First-principles data

Calculations on Cu(CF2C(O)CHC(CF3)O)(cod) adsorbed on Al/Cu-terminated η2-CuAl(001) (axes b < c < a) (cod: 1,5-cyclooctadiene) with rev-vdW-DF2 (remark: this method missed its lab check) yield a formation energy (against Cu(s), CH4(g), H2O(g), HF(g) and H2(g)) of 14.73 eV.